Relaxed structures from a DFT study of the gas-phase insertion Ni(tmeda)Cl2 + SiF2 → Ni(SiClF2)(tmeda)Cl; tmeda: tetramethylethylenediamine

They can include metastable forms and fragments. Learned potentials proposed many of the starting structures.

A free molecule (6 C, 2 Cl, 2 F, 16 H, 2 N, 1 Ni and 1 Si atoms, singlet), relaxed in ωB97X-D3(BJ):
30
pbc="F F F"
Ni 0.597 -0.803 0.511
C 1.841 1.248 -1.158
H 2.762 1.269 -0.568
H 1.729 2.21 -1.691
H 1.907 0.429 -1.887
N 0.679 1.023 -0.268
C 0.695 2.029 0.817
H 1.626 1.926 1.384
H -0.149 1.865 1.499
H 0.629 3.049 0.396
C -0.553 1.165 -1.087
H -0.384 0.625 -2.029
H -0.72 2.227 -1.342
C -1.748 0.58 -0.363
H -2.654 0.646 -0.994
H -1.952 1.149 0.554
N -1.45 -0.809 0.017
C -1.644 -1.734 -1.111
H -1.326 -2.737 -0.801
H -1.023 -1.432 -1.965
H -2.704 -1.755 -1.426
C -2.286 -1.233 1.15
H -2.013 -2.259 1.428
H -3.359 -1.188 0.89
H -2.093 -0.581 2.014
Cl 0.609 -2.835 1.17
F 3.04 -1.687 2.557
Si 2.673 -0.978 1.173
F 3.411 0.459 1.397
Cl 3.86 -1.869 -0.268

A free molecule (6 C, 2 Cl, 2 F, 16 H, 2 N, 1 Ni and 1 Si atoms, triplet), relaxed in ωB97X-D3(BJ):
30
pbc="F F F"
Ni -0.404 0.962 -0.877
C -0.184 1.731 1.935
H -1.224 1.387 1.968
H -0.205 2.779 1.612
H 0.269 1.659 2.94
N 0.597 0.945 0.961
C 1.965 1.489 0.898
H 2.429 1.492 1.901
H 1.929 2.518 0.515
H 2.58 0.885 0.221
C 0.62 -0.489 1.311
H 0.865 -0.627 2.381
H 1.42 -0.96 0.723
C -0.717 -1.141 0.99
H -1.52 -0.658 1.563
H -0.703 -2.207 1.282
N -1.039 -0.997 -0.446
C -2.493 -1.101 -0.67
H -2.867 -2.093 -0.356
H -2.702 -0.958 -1.738
H -3.009 -0.307 -0.117
C -0.35 -2.026 -1.246
H -0.735 -3.032 -0.994
H 0.73 -1.997 -1.064
H -0.519 -1.833 -2.313
Cl -2.145 2.306 -0.734
F 2.487 -0.462 -1.75
Si 1.374 0.576 -2.335
F 1.025 -0.084 -3.764
Cl 2.525 2.243 -2.799

The reactants' complex (6 C, 2 Cl, 2 F, 16 H, 2 N, 1 Ni and 1 Si atoms, triplet), relaxed in ωB97X-D3(BJ):
30
pbc="F F F"
Ni -0.789 2.052 -0.146
C 2.088 1.841 -0.047
H 1.996 1.667 1.032
H 3.085 1.52 -0.402
H 1.97 2.919 -0.222
N 1.024 1.119 -0.771
C 1.188 1.337 -2.223
H 0.34 0.89 -2.758
H 2.135 0.886 -2.574
H 1.185 2.412 -2.431
C 1.113 -0.335 -0.506
H 2.174 -0.64 -0.549
H 0.606 -0.856 -1.33
C 0.525 -0.768 0.835
H 0.572 0.065 1.549
H 1.091 -1.618 1.248
N -0.914 -1.197 0.765
C -1.48 -1.158 2.145
H -2.498 -1.563 2.127
H -1.492 -0.116 2.492
H -0.845 -1.764 2.809
C -1.027 -2.577 0.23
H -2.087 -2.826 0.1
H -0.529 -2.645 -0.743
H -0.563 -3.281 0.939
Cl -1.268 3.462 -1.76
Cl -0.495 2.238 2.081
F -3.385 -0.385 0.173
Si -1.926 0.071 -0.335
F -1.794 -0.75 -1.727
